Computed values

When C17H11Cl6NO4 (P-1) is calculated with r2SCAN+rVV10, the electrons per atom (filled shells, C 2p) is 2.5, the band centre from the valence band top (filled shells, C 2p) is -5.11 eV, the electrons per atom (filled shells, H 1s) is 0.7, the band centre from the valence band top (filled shells, H 1s) is -5.13 eV, the electrons per atom (filled shells, O 2p) is 4.4 and the band centre from the valence band top (filled shells, O 2p) is -3.43 eV.

We ran DFT-r2SCAN on Y2AuSn2 (C2/m) and found that its electrons per atom (filled shells, Y 4d) is 2.1, its band centre from the Fermi level (filled shells, Y 4d) is -2.12 eV, its electrons per atom (filled shells, Au 5d) is 9.6, its band centre from the Fermi level (filled shells, Au 5d) is -5.30 eV, its electrons per atom (filled shells, Sn 5s) is 1.4 and its band centre from the Fermi level (filled shells, Sn 5s) is -7.83 eV.

We ran r2SCAN+rVV10 on C11H13Cl2N3O8 (P21) and found that its electrons per atom (filled shells, C 2p) is 2.8, its band centre from the valence band top (filled shells, C 2p) is -5.46 eV, its electrons per atom (filled shells, H 1s) is 0.6, its band centre from the valence band top (filled shells, H 1s) is -6.65 eV, its electrons per atom (filled shells, O 2p) is 4.7 and its band centre from the valence band top (filled shells, O 2p) is -3.76 eV.

We ran DFT-r2SCAN on Bi$_2$Pd$_2$ScY (Pm, monoclinic) and found that its electrons per atom (filled shells, Y 4d) is 2.0, its band centre from the valence band top (filled shells, Y 4d) is -2.90 eV, its electrons per atom (filled shells, Sc 3d) is 1.7, its band centre from the valence band top (filled shells, Sc 3d) is -2.43 eV, its electrons per atom (filled shells, Pd 4d) is 9.3 and its band centre from the valence band top (filled shells, Pd 4d) is -3.91 eV.

We ran DFT-r2SCAN on InLi$_2$O$_4$Sc (P2/m, monoclinic) and found that its electrons per atom (filled shells, Sc 3d) is 1.2, its band centre from the valence band top (filled shells, Sc 3d) is -2.26 eV, its electrons per atom (filled shells, In 5s) is 0.5, its band centre from the valence band top (filled shells, In 5s) is -4.59 eV, its electrons per atom (filled shells, In 5p) is 0.7 and its band centre from the valence band top (filled shells, In 5p) is -2.85 eV.

When GaZnZr$_6$ (Pm$\bar{3}$, cubic) is calculated with DFT-r2SCAN, the electrons per atom (filled shells, Ga 4p) is 2.5 and the band centre from the Fermi level (filled shells, Ga 4p) is -2.36 eV.

When Br$_2$CsRe$_3$Se$_4$ (P2$_1$/c, monoclinic) is calculated with r2SCAN+rVV10, the electrons per atom (filled shells, Br 4p) is 5.5 and the band centre from the valence band top (filled shells, Br 4p) is -2.13 eV.

When Co(SCN)2 (C2/m) is calculated with r2SCAN+rVV10, the electrons per atom (filled shells, S 3p) is 4.2 and the band centre from the valence band top (filled shells, S 3p) is -3.44 eV.